Compound & Space group & System & Functional & Remark & Result \\
\hline
formation of the CH2F⁺/Br⁻ ion pair in electron collisions with free CH2FBr molecules & - & - & PBE0-D3(BJ)//ωB97X-D3(BJ) & not checked against measurements & 0 K thermochemical limit for the reaction 8.81 eV \\
near-interfacial B_Si defect with H incorporated in SiO2-on-Si(001) & - & 3.7 Å into the Si from interface 1 & HISS & one site in one model; one charge is only metastable; the passivant doesn't stay bonded at the defect; its depth differs with its charge; the same calculation in HSE06 missed its lab check & ε(0/-1) − E_VBM, Si 1.58 eV; ε(-1/-2) − E_VBM, Si 1.82 eV \\
beta-Si3N4 & P6_3/m, no. 176 & Au_i, net spin 0 μB at charge +1 and 1 μB at charge 0 & DFT-r2SCAN & such barriers missed their lab check, and real ones can be far lower & electron capture barrier E_b (classical, CCD, initial charge state q = +1) 0.64 eV; Marcus barrier for conduction-band electron capture by the +1 charge state 0.66 eV; classical hole-capture energy barrier from the crossing of the configuration-coordinate curves, initial charge 0 0.96 eV; activation barrier for capture of a hole at charge 0, Marcus model 0.69 eV \\
surface reaction Mo(NH)Cl(ads) + H(ads) → Mo(NH)(ads) + HCl(ads) on Mo/N-terminated β-Mo2N(001) & - & - & harmonic transition-state theory on optB88-vdW//rev-vdW-DF2 & the same calculation in rev-vdW-DF2 missed its lab check on barriers; the program warned about an electronic state; probably too high; only an estimate, as no saddle converged & base-10 logarithm of the per-site forward rate constant in s⁻¹ at 200 °C and unit coverages -17.8; base-10 logarithm of the per-site forward rate constant in s⁻¹ at 300 °C and unit coverages -12.1; base-10 logarithm of the per-site forward rate constant in s⁻¹ at 400 °C and unit coverages -8.2; base-10 logarithm of the per-site reverse rate constant in s⁻¹ at 300 °C and unit coverages 11.2 \\
YNiB4 & I4/mmm, no. 139 & r2SCAN structure & LAK + Boltzmann transport with a constant mean free path & the same calculation in r2SCAN missed its lab check & apparent carrier concentration from the magnitude of the mean Hall coefficient at 295 K 1.39 ×10²² cm⁻³; Hall mobility at 295 K normalized to a 1 nm mean free path 1.97 cm2/V·s \\
dmbd adsorbed on Ru(10-15) & - & dmbd: 2,3-dimethylbutadiene & RPBE//rev-vdW-DF2 & the same calculation in rev-vdW-DF2 missed its lab check on binding energies & harmonic free energy of adsorption at 10 Pa and 200 °C -0.32 eV; harmonic free energy of adsorption at 10 Pa and 300 °C -0.04 eV; harmonic free energy of adsorption at 10 Pa and 400 °C 0.23 eV \\
I* on Hf/N-terminated HfN(100) & - & - & r2SCAN+rVV10//rev-vdW-DF2 & the same calculation in rev-vdW-DF2 missed its lab check; the program warned about an electronic state & surface binding energy of the adsorbate, E_b (negative if bound) -4.06 eV; energy of formation from HI(g) and H2(g) -2.96 eV \\
Ag at the Σ19 (331)[1-10] symmetric tilt grain boundary in fcc Cu & - & substituting for Cu, 0.9 solute atoms per nm² & DFT-r2SCAN & - & shortest Ag–Cu interatomic distance 2.46 Å; Bader charge on the silver solute -0.10 e; extra boundary-normal displacement of the grains compared with the clean boundary (positive = expansion) 0.05 Å \\